Task: estimate the r²SCAN+rVV10 on rev-vdW-DF2 geometries result for an ordered monolayer of the amine C10H6F17N (R-NH2 → RNH2*, R = 1H,1H,2H,2H-perfluorodecyl) on pristine Pt(111) (remark: this kind of calculation missed its lab check).
Answer: packing density with the lowest energy per molecule (out of 2.5, 3 and 3.75) 2.50 molecules/nm²

Q: What does r²SCAN ΔSCF give for a defect pair of Hf at the Al position and Zr at the Al position in corundum (Al2O3) (charge 0, atom: O with 2 Al at 1.83 to 1.84 Å, 1 Hf at 2.15 Å and 1 Zr at 2.19 Å, 2.1 Å from the defect) (remark: such values missed their lab check)?
A: The core-level O 1s binding-energy shift (relative to the perfect crystal) is -0.40 eV, the initial-state part of the O 1s shift (relative to the perfect crystal) is -0.03 eV and the final-state (screening) part of the O 1s shift (relative to the perfect crystal) is -0.37 eV.

Q: What does DFT-HSE06 give for B at the O position in O4SnZn2 in #91 (site 8d, coordination Zn ×2, Sn ×2, d_avg = 2.11 Å) (remark: this charge state isn't settled)?
A: The distance from the B atom to its nearest neighbour, O (charge +5) is 1.38 Å, the displacement of the B atom from the lattice site (charge +5) is 1.97 Å, the distance from the B atom to its nearest neighbour, O (charge +3) is 1.36 Å and the displacement of the B atom from the lattice site (charge +3) is 2.61 Å.

Q: What does LDA on r²SCAN+rVV10 geometries give for a free-standing (100) slab of antipolar orthorhombic (Pbca) Hf0.5Zr0.5O2 with 6 cation layers (Miller indices referred to a 10.0 × 5.2 × 5.1 Å cell, alternating Hf and Zr planes, 2 HF adsorbed per 27 Å² cell on each surface) (remark: not checked against measurements; sensitive to the arrangement of H)?
A: The magnitude of the difference between its faces' vacuum levels is 0.00 eV.

Q: What does PBEsol on HSE06 geometries give for Y on Al's site next to a vacancy of Al in wurtzite AlN in P63mc (charge 0, spin 3/2, about Cs symmetry, nucleus: N with 2 Al at 1.82 Å and 1 Y at 2.16 Å, 3.29 Å from the atom with the most spin)?
A: The isotropic ¹⁴N hyperfine coupling a is 6.11 MHz, the axial ¹⁴N hyperfine coupling b (A∥ = a + 2b) is 9.39 MHz, the quadrupole coupling eQVzz/h of ¹⁴N is 5.16 MHz and the net spin on the atom (in its Voronoi cell) is 0.646 electrons.

Q: What does DD-PBE0 on r²SCAN geometries give for an extra Zr atom in amorphous Si3N4 (charge +1, Fermi level at mid-gap, mean over cells' lowest sites) (remark: not checked against measurements; a learned potential made the glass; the guest binds to a flaw of the glass in some cells; an electronic state is unsure)?
A: The solution energy (against a free Zr atom) is -5.73 eV.

Q: What does PBEsol on HSE06 geometries give for vanadium at the Si position in sinoite (N2OSi2) (charge 0, spin 1/2, about C1 symmetry, nucleus: Si with 1 O at 1.62 Å and 3 N at 1.72 Å, 3.03 Å from the atom with the most spin, mean of 2 alike)?
A: The net spin on the atom (in its Voronoi cell) is 0.010 electrons.

Q: What does DFT-PBEsol give for the band of the O-H stretch of weakly hydrogen-bonded OH bonded to three La (the lower in wavenumber of 2 such; one mode per cell) at the reacting site after the step O-HfCl3* + H2O → O-HfCl2(OH)* + HCl (earlier: HfCl4 binds at O-H and loses Cl as HCl) on hydroxylated hexagonal La2O3(0001) at a coverage of 10.0 OH per nm² (in-plane cell area of 1.2 nm²) (remark: one of several forms of this termination; the product may have lower forms)?
A: The mean length of the stretching bonds is 0.985 Å.

Task: estimate the r²SCAN + one-dimensional multiphonon theory with HSE06 coupling result for a defect pair of C at the Si position and a vacant N site in beta-N4Si3 (3-coordinate N site, mean N–Si bond length 1.74 Å, spin-only moments 0 μB (charge -1) and 1 μB (charge -2), charge -2 in a higher-lying local minimum) (remark: such values missed their lab check badly, and real capture can be far faster).
Answer: direct multiphonon capture cross-section at 300 K (electron capture at charge -1) 2.1e-19 cm²

Q: What does HSE06-D3(BJ)//r²SCAN+rVV10 give for the reaction O-WCl3(OH)* + H2O → O-WCl2(OH)2* + HCl (co-reactant's ligand exchange; following O-H* + WCl5 → O-WCl4* + HCl and then O-WCl4* + H2O → O-WCl3(OH)* + HCl; the grafted W is bonded to one O and one OH of the surface) on silanol-terminated SiO2(101) in the α-cristobalite structure, α_OH = 4.9 OH/nm² (single silanols only) (A = 1.63 nm² per surface cell) (remark: not checked against measurements)?
A: The adsorption energy before reaction (negative if bound) is -1.20 eV, the reaction energy (from the separated reactants to the separated products) is 0.20 eV, the reaction energy (from the separated reactants to the separated products, at the best site found) is 0.22 eV, the reaction energy (from the separated reactants to the adsorbed products, before desorption) is -0.23 eV and the desorption energy of the gaseous product is 0.42 eV.

Task: estimate the DFT-r2SCAN result for a Ga atom (bonded to 6 O; 3.82 Å from the defect) at an O vacancy holding one H (charge +1; as H on metal; the missing O was bonded to 3 Ga; nearest metals Ga at 1.7 Å, Ga at 1.9 Å, Ga at 2.8 Å, Ga at 2.9 Å and Ga at 3.2 Å) in amorphous Ga2O3 (remark: such values missed their lab check; a learned potential made the glass).
Answer: quadrupole coupling C_Q of ⁷¹Ga 21.0 MHz and field-gradient asymmetry η 0.36

Q: What does rev-vdW-DF2//r²SCAN+rVV10 give for the ligand transfer F* + B(CH3)3 → CH3* + BF(CH3)2, which hands CH3 to a top Zr atom (originally bonded to 5 F and 3 O) on fluorinated monoclinic ZrO2(-111), with 18.0 F per nm² (1.33 nm² cell) (remark: not checked against measurements; the starting site has a lower form; the surface is metastable, as it has a lower form)?
A: The adsorption energy before reaction (negative if bound) is -0.32 eV, the reaction energy (from the separated reactants to the separated products) is 0.73 eV, the reaction energy (from the separated reactants to the adsorbed products, before desorption) is 0.65 eV and the desorption energy of the gaseous product is 0.07 eV.

Q: What does PBEsol on r²SCAN geometries give for Sc at the Zr position in CZr in #225 (remark: not checked against measurements)?
A: The solution energy (against bulk Sc and bulk Zr) is 1.01 eV.

Q: What does RPBE//rev-vdW-DF2 give for the SiIOC(CH3)(CHC(CH3)(O))* → acac* + SiI* step on ScSi(010) (Sc/Si termination, axes c < a < b) (acac: acetylacetonate) (remark: not checked against measurements)?
A: The reaction energy (each species adsorbed separately) is -0.99 eV.

Q: What does ωB97M-V/SMD//B3LYP-D4 with no outer waters give for [Au(C2H8N2)(OH)] (solvent: water) (linear, singlet, ligand bound by 1 amine N; ligand, in any protonation state: ethylenediamine)?
A: The intrinsic atomic orbital charge on Au is 0.44 e, the intrinsic atomic orbital charge on the ethylenediamine ligand is 0.26 e, the intrinsic atomic orbital charge on the hydroxide ligand is -0.70 e and the intrinsic atomic orbital charge on the most positive H is 0.378 e.

Q: What does RPBE//r²SCAN+rVV10 give for the etch step (*Si)SiF3 + Cl(g) → *Si• + SiClF3(g) (Cl• breaking the last Si-Si back bond; once the site has reacted with 2 F2) on Si(111) with one F on each top Si atom (surface area of 1.15 nm² per cell) (remark: r2SCAN+rVV10 missed its lab check on barriers; an adsorbed atom starts beneath the surface; its electronic state is in doubt; semilocal DFT tends to lower or remove radicals' barriers)?
A: The reverse barrier (from the adsorbed products) is 3.43 eV and the overall barrier (largest rise from any state to a later one, desorption included) is 0.20 eV.